DFT results

[DFT-PBEsol] (101) surface of α-cristobalite SiO2 with 4.9 Q³ silanols/nm², band of the bend of OH bonded to Si (mixed with the symmetric Si-O stretch of OH bonded to Si; the 3rd highest in wavenumber of 3 such; one mode per cell) at the reacting site after the step Si-O-H* + HfCl4 → Si-O-HfCl3* + HCl (earlier: SiCl4 binds at O-H and loses Cl as HCl, then H2O replaces the grafted group's Cl with OH, releasing HCl (three times)), 1.6 nm² cell (remark: not checked against measurements; the product may have lower forms; rough, from few k-points): IR intensity per cell summed over both in-plane directions = 220 km/mol